First-principles data

formula, symmetry, theory, average volume per atom [Å³/atom]
LaY4Ag5, "P4/mmm, tetragonal", r2SCAN, 25